Task: estimate the r2SCAN+rVV10 result for a slab model of the orthorhombic Pca21 ZrO2 (001) surface (free-standing, 6 cation layers) (polar axis along c, 1×2 supercell (53 Å²) with 2 OH⁻ adsorbed on the positive surface and 2 H⁺ on the negative surface, 2 Lu substituting for Zr and 1 oxygen vacancy, dopants in the outermost cation layer of the negative polar surface) (remark: this method missed its lab check; the doped film is only metastable with the dopants in the middle; includes a rearrangement of a face with the dopants in the middle).
Answer: segregation energy per Lu atom from the film center, negative if favored -0.133 eV per Lu